First-principles data

[r²SCAN+rVV10] RhF5 (space group C2/c): formation energy = -1.51 eV per atom
[DFT (r2SCAN)] Ti6Sb2P (space group P-62m): formation energy = -0.78 eV per atom
[r²SCAN+rVV10] CuGeS3 (space group P21/m): formation energy = -0.29 eV per atom
[DFT (r2SCAN)] Zr3SnN2 (space group P63/mmc): formation energy = -1.46 eV per atom
[DFT (r2SCAN)] MgPd12Pt3 (space group P4/mmm): formation energy = -0.14 eV per atom
[DFT (r2SCAN)] ZrPdGa2 (space group P4/mmm): formation energy = -0.63 eV per atom
[DFT (r2SCAN)] Mg3Pd13 (space group Amm2): formation energy = -0.35 eV per atom
[DFT (r2SCAN)] Rh3S4 (space group Fd-3m): formation energy = -0.55 eV per atom; vs measured: Rh3S4 (C2/m): formation enthalpy = -357.7 kJ/mol (298 K)
[DFT (r2SCAN)] VRu2Pt (space group P4/mmm): formation energy = -0.32 eV per atom
[DFT (r2SCAN)] TiNb3Ru4 (space group P4/mmm): formation energy = -0.39 eV per atom
[DFT (r2SCAN)] Pd3Ag2 (space group R-3m): formation energy = -0.02 eV per atom
[r²SCAN+U] Ba2LaCr2TaO8 (space group P4/mmm): formation energy = -3.06 eV per atom
[r²SCAN+rVV10] Zn2(TeO3)Br2 (space group Pccn): formation energy = -1.26 eV per atom
[DFT (r2SCAN)] Ti4ZnSn (space group C2/m): formation energy = -0.26 eV per atom
[r²SCAN+U+rVV10] Tl2CoI4 (space group P21/m): formation energy = -0.53 eV per atom
[DFT (r2SCAN)] Fr3AlGe2O7 (space group C2/c): formation energy = -2.19 eV per atom
[DFT (r2SCAN)] Au10Al2Bi (space group Fmmm): formation energy = -0.10 eV per atom
[DFT (r2SCAN)] Sr4PdZn (space group C2/c): formation energy = -0.24 eV per atom
[DFT (r2SCAN)] Zr2Pt3Au3 (space group R32): formation energy = -0.78 eV per atom
[r²SCAN+rVV10] Nb2S (space group P4/nmm): formation energy = -0.79 eV per atom
[DFT (r2SCAN)] Cs2Ti(IO3)6 (space group R-3): formation energy = -0.90 eV per atom
[DFT (r2SCAN)] Ta2Ru2SbAs (space group Pm): formation energy = -0.47 eV per atom
[DFT (r2SCAN)] Sc3Rh2Al9 (space group Immm): formation energy = -0.67 eV per atom
[DFT (r2SCAN)] YAgSi2 (space group Cmcm): formation energy = -0.49 eV per atom
[DFT (r2SCAN)] BaPu2O4 (space group Fd-3m): formation energy = -3.25 eV per atom
[r²SCAN+rVV10] Ba4Si3Br2 (space group P21/c): formation energy = -1.24 eV per atom
[DFT (r2SCAN)] ScPt2B (space group P6222): formation energy = -1.01 eV per atom
[DFT (r2SCAN)] La4Ru2Rh (space group Fdd2): formation energy = -0.36 eV per atom
[r²SCAN+rVV10] SrPuO2I (space group P21/m): formation energy = -2.90 eV per atom
[DFT (r2SCAN)] YNi4Rh (space group F-43m): formation energy = -0.23 eV per atom
[r²SCAN+rVV10] Ba2InTaS6 (space group P21/c): formation energy = -1.59 eV per atom
[DFT (r2SCAN)] CaRh4As2 (space group P42/mnm): formation energy = -0.69 eV per atom